First-principles data

| compound | case | method | remark | result |
|---|---|---|---|---|
| amorphous In-Ga-Zn oxide (In:Ga:Zn = 2:2:1) | O atom (bonded to 2 Ga and 1 Zn; 2.82 Å from the defect) at interstitial H (charge +1; as a hydroxyl; nearest metals Zn at 2.4 Å, Zn at 2.6 Å, In at 2.7 Å, In at 2.7 Å and In at 2.8 Å) | LAK on r²SCAN geometries | such values missed their lab check; a learned potential made the glass | nuclear quadrupole coupling constant C_Q of ¹⁷O 5.35 MHz |
| underdense amorphous InGaZnO₄ of density 5.24 g/cm³ | O atom (of a hydroxyl; neighbours In at 2.02 Å (which has 4 O), In at 2.12 Å (5 O); H at 0.996 Å; 1.0 Å from the defect) at interstitial H (charge +1; as a hydroxyl; nearest metals Zn at 2.4 Å, In at 2.5 Å, In at 2.7 Å, In at 2.7 Å and Zn at 3.6 Å) | LAK on r²SCAN geometries | such values missed their lab check; a learned potential made the glass | nuclear quadrupole coupling constant C_Q of ¹⁷O 6.62 MHz; electric-field-gradient (EFG) asymmetry η 0.43 |
| glassy Ga₂O₃ | O atom (bonded to 3 Ga; 3.54 Å from the defect) at an O vacancy (charge 0; the missing O was bonded to 3 Ga; nearest metals Ga at 1.4 Å, Ga at 1.6 Å, Ga at 2.1 Å, Ga at 3.0 Å and Ga at 3.4 Å) | r2SCAN meta-GGA | such values missed their lab check; a learned potential made the glass | nuclear quadrupole coupling constant C_Q of ¹⁷O 4.65 MHz; electric-field-gradient (EFG) asymmetry η 0.20 |
| a-In–Ga–Zn–O with cation ratio In:Ga:Zn = 4:2:3 | O atom (bonded to 2 In and 2 Zn; 3.49 Å from the defect) at interstitial H (charge +1; as a hydroxyl; nearest metals Ga at 2.5 Å, In at 2.5 Å, In at 2.6 Å, Ga at 2.7 Å and In at 2.8 Å) | r2SCAN meta-GGA | such values missed their lab check; a learned potential made the glass | nuclear quadrupole coupling constant C_Q of ¹⁷O 3.20 MHz; electric-field-gradient (EFG) asymmetry η 0.73 |
| a-In–Ga–Zn–O with cation ratio In:Ga:Zn = 2:1:2 | O atom (bonded to 1 In, 1 Ga and 1 Zn at 1.86 to 2.10 Å), no defects, quench #2 | HSE06 on r²SCAN geometries | such values missed their lab check; a learned potential made the glass | nuclear quadrupole coupling constant C_Q of ¹⁷O 4.51 MHz |
| amorphous In-Zn oxide (In:Zn = 1:3) | O atom (bonded to 1 In and 3 Zn; 3.63 Å from the defect) at an O vacancy (charge +2; the missing O was bonded to 1 In and 4 Zn; nearest metals Zn at 2.0 Å, Zn at 2.0 Å, In at 2.3 Å, Zn at 2.8 Å and Zn at 2.9 Å) | HSE06 on r²SCAN geometries | such values missed their lab check; a learned potential made the glass | nuclear quadrupole coupling constant C_Q of ¹⁷O 3.07 MHz |
| glassy In₂O₃ | O atom (neighbours In at 2.16 Å (which has 5 O), In at 2.20 Å (5 O), In at 2.22 Å (5 O), In at 2.28 Å (6 O); 2.6 Å from the defect) at an O vacancy (charge +2; the missing O was bonded to 3 In; nearest metals In at 2.2 Å, In at 2.6 Å, In at 2.7 Å, In at 3.4 Å and In at 3.7 Å) | LAK on r²SCAN geometries | such values missed their lab check; a learned potential made the glass; includes a lasting rearrangement of the glass; the sign means little, as η is near 1 | nuclear quadrupole coupling constant C_Q of ¹⁷O -2.57 MHz; electric-field-gradient (EFG) asymmetry η 0.93 |
| a-In–Ga–Zn–O with cation ratio In:Ga:Zn = 1:3:2 | O atom (bonded to 1 In, 2 Ga and 1 Zn; 3.57 Å from the defect) at interstitial H (charge -1; as H on metal; nearest metals Zn at 1.6 Å, Ga at 2.2 Å, Zn at 2.7 Å, Ga at 2.9 Å and In at 3.0 Å) | r2SCAN meta-GGA | such values missed their lab check; a learned potential made the glass; usually not the lowest form at this charge | nuclear quadrupole coupling constant C_Q of ¹⁷O -1.80 MHz; electric-field-gradient (EFG) asymmetry η 0.67 |
| amorphous In-Ga oxide (In:Ga = 1:1) | O atom (bonded to 3 Ga at 1.83 to 2.14 Å), defect-free, quenched sample 4 | LAK on r²SCAN geometries | such values missed their lab check; a learned potential made the glass | nuclear quadrupole coupling constant C_Q of ¹⁷O 5.89 MHz |
| a-In–Ga–Zn–O with cation ratio In:Ga:Zn = 5:1:6 | O atom (bonded to 2 In and 2 Zn at 1.90 to 2.24 Å), no defects, quench #4 | LAK on r²SCAN geometries | such values missed their lab check; a learned potential made the glass | nuclear quadrupole coupling constant C_Q of ¹⁷O 3.64 MHz |
| a-In–Ga–Zn–O with cation ratio In:Ga:Zn = 1:1:2 | O atom (bonded to 1 In, 1 Ga and 2 Zn at 1.86 to 2.26 Å), no defects, quench #1 | HSE06 on r²SCAN geometries | such values missed their lab check; a learned potential made the glass | nuclear quadrupole coupling constant C_Q of ¹⁷O 1.89 MHz |
| a-In–Ga–Zn–O with cation ratio In:Ga:Zn = 1:1:4 | O atom (bonded to 1 Ga and 3 Zn; 2.96 Å from the defect) at an O vacancy (charge 0; the missing O was bonded to 1 In, 1 Ga and 1 Zn; nearest metals In at 1.9 Å, Zn at 2.0 Å, Ga at 2.0 Å, Zn at 3.2 Å and Zn at 3.3 Å) | r2SCAN meta-GGA | such values missed their lab check; a learned potential made the glass; it may ionize in a larger cell | nuclear quadrupole coupling constant C_Q of ¹⁷O 1.79 MHz; electric-field-gradient (EFG) asymmetry η 0.87 |
| a-In–Ga–Zn–O with cation ratio In:Ga:Zn = 1:2:1 | O atom (bonded to 2 Ga and 1 Zn; 2.88 Å from the defect) at an O vacancy holding one H (charge +1; as H on metal; the missing O was bonded to 1 In, 1 Ga and 1 Zn; nearest metals Ga at 1.7 Å, Zn at 1.9 Å, In at 2.9 Å, Zn at 3.5 Å and Ga at 3.5 Å) | HSE06 on r²SCAN geometries | such values missed their lab check; a learned potential made the glass; includes a lasting rearrangement of the glass | nuclear quadrupole coupling constant C_Q of ¹⁷O 4.85 MHz |
| a-In–Ga–Zn–O with cation ratio In:Ga:Zn = 2:1:1 | O atom (bonded to 2 In and 2 Ga; 3.89 Å from the defect) at interstitial H (charge +1; as a hydroxyl; nearest metals In at 2.6 Å, Ga at 2.6 Å, In at 2.7 Å, Ga at 2.8 Å and In at 2.8 Å) | LAK on r²SCAN geometries | such values missed their lab check; a learned potential made the glass | nuclear quadrupole coupling constant C_Q of ¹⁷O 1.96 MHz |
| amorphous In-Zn oxide (In:Zn = 1:1) | O atom (bonded to 1 In and 3 Zn; to 2 In and 2 Zn without the defect; 3.82 Å from the defect) at interstitial H (charge -1; as a hydroxyl; nearest metals Zn at 2.5 Å, Zn at 2.6 Å, Zn at 2.7 Å, In at 2.8 Å and Zn at 3.0 Å) | HSE06 on r²SCAN geometries | such values missed their lab check; a learned potential made the glass; it may ionize in a larger cell; metals trap two of the electrons, and in HSE06 such forms are almost never as stable as charge +1; includes a lasting rearrangement of the glass | nuclear quadrupole coupling constant C_Q of ¹⁷O -3.13 MHz |
| a-In–Ga–Zn–O with cation ratio In:Ga:Zn = 10:1:1 | O atom (bonded to 2 In and 1 Zn; 2.87 Å from the defect) at an O vacancy (charge 0; the missing O was bonded to 3 In; nearest metals In at 2.0 Å, In at 2.1 Å, In at 2.3 Å, In at 2.9 Å and Zn at 3.2 Å) | HSE06 on r²SCAN geometries | such values missed their lab check; a learned potential made the glass; it may ionize in a larger cell | nuclear quadrupole coupling constant C_Q of ¹⁷O 4.92 MHz |